First-principles data

SnCaZn2Hf4O12 (Immm) was studied in PBEsol (remark: doubtful: the cell and its end members may not have kept one structure), where its energy of mixing from SnZn3Hf4O12 and SnCa3Hf4O12 in the Im-3 structure equals 9.576 meV/atom.